Task: estimate the PBEsol+DMFT result for Ba$_{2}$FePbO$_{6}$ (Fm-3m) (P = 3 GPa) (remark: not the ground state).
Answer: largest paramagnetic-state d-shell local moment at long times 3.696 μB and maximum short-time (τ = 0) d-shell moment 3.864 μB

Task: estimate the SevenNet-l3i5 (machine-learned potential) result for Cs3KRb2O6 (#44).
Answer: G$_{H}$ 6.05 GPa, VRH-averaged elastic modulus E 16.22 GPa, isotropic Poisson ratio (VRH) 0.341, v$_{L}$ (polycrystal) 2.545 km s⁻¹, aggregate shear-wave velocity V$_{S}$ 1.251 km s⁻¹ and Debye characteristic temperature from elastic data 142.6 K